First-principles data

According to r²SCAN, Au1 In2 Sb1 Sn2 in R3m, #160 (under biaxial strain of +2.4% in the (0001) plane) (remark: doubtful) has an energy relative to the unstrained cell of 6.083 meV/atom. According to GFN1-xTB (tight binding), Al3 Ga2 N1 P4 in Cm, #8 (-1.5% (100) biaxial strain, out-of-plane dimension fixed) has an energy relative to the unstrained cell of 5.050 meV/atom and a mean in-plane stress, positive in tension of -2.839 GPa.